formula & case & method & remark & O 1s binding energy shift in the initial-state approximation, relative to the O mean in the pristine film [eV] & defect-induced initial-state shift in the O 1s binding energy of the same atom [eV] \\
\hline
a-In–Ga–Zn–O with cation ratio In:Ga:Zn = 3:2:1 & O atom (bonded to 3 In and 1 Ga; 3.69 Å from the defect) at interstitial H (charge +1; as a hydroxyl; nearest metals In at 2.4 Å, In at 2.6 Å, Ga at 3.0 Å, In at 3.1 Å and In at 3.3 Å) & r2SCAN meta-GGA & not checked against measurements; a learned potential made the glass; without the cell's charged background, about 0.2 eV higher per unit of positive charge; with the core hole its sign may differ & -0.24 & -0.01 \\
underdense amorphous InGaZnO₄ of density 5.53 g/cm³ & O atom (bonded to 2 In and 2 Zn; 3.53 Å from the defect) at an O vacancy with one H 2.7 Å away (charge -1; as H on metal; the missing O was bonded to 1 Ga and 2 Zn; the metals nearest to the vacant site are Ga at 1.4 Å, Zn at 1.8 Å, Ga at 2.9 Å, Zn at 3.4 Å and Ga at 3.7 Å) & r2SCAN meta-GGA & not checked against measurements; a learned potential made the glass; metals trap two of the electrons, and in HSE06 such forms are almost never as stable as charge +1; without the cell's charged background, about 0.2 eV higher per unit of positive charge; with the core hole its sign may differ & 0.07 & -0.44 \\
amorphous In-Zn mixed oxide with a molar In-to-Zn ratio of 1:2 & O atom (bonded to 2 In and 2 Zn; 3.47 Å from the defect) at an O vacancy (charge 0; the missing O was bonded to 3 Zn; nearest metals Zn at 1.5 Å, Zn at 1.7 Å, Zn at 1.7 Å, Zn at 2.9 Å and Zn at 3.2 Å) & r2SCAN meta-GGA & not checked against measurements; a learned potential made the glass; with the core hole its sign may differ & 0.21 & -0.13 \\